DFT results

## Nb₆Si₅ [Ibam, no. 72], (031) face
r²SCAN results
surface energy: 2.2 J m⁻²

## IrAlSi [Aea2, no. 41], (112) face
r²SCAN results
remark: may be polar
surface energy: 2.0 J m⁻²

## InAl₂BiSb₂ [Imm2, no. 44], (100) face
r2SCAN+rVV10 results
surface energy: 0.6 J m⁻²

## MgNbB₄ [Pmma, no. 51], (012) face
r²SCAN results
surface energy: 2.6 J m⁻²

## AgZnIn₄ [P4/nbm, no. 125], (100) face
r²SCAN results
surface energy: 0.6 J m⁻²

## Cu₇S₃Cl₄ [R3, no. 146], (145̄0) face
r²SCAN results
surface energy: 0.3 J m⁻²

## Ba₂Si₅N₈ [Pmn2₁, no. 31], (001) face
r²SCAN results
remark: may be polar
surface energy: 2.0 J m⁻²

## Pt₃Ga₂ [R3̄m, no. 166], (0001) face
r²SCAN results
surface energy: 0.9 J m⁻²

## CsVW₂N₆ [I4₁/a, no. 88], (100) face
r²SCAN results
surface energy: 0.7 J m⁻²

## Sn₄Ge₄SeS₇ [P2₁, no. 4], (001) face
r2SCAN+rVV10 results
surface energy: 0.3 J m⁻²

## Na₈Li(CN₂)₃(N₃)₃ [R3m, no. 160], (0001) face
r²SCAN results
remark: may be polar
surface energy: 0.6 J m⁻²

## Ba₂CdTe₄ [Pc, no. 7], (212̄) face
r2SCAN+rVV10 results
surface energy: 0.5 J m⁻²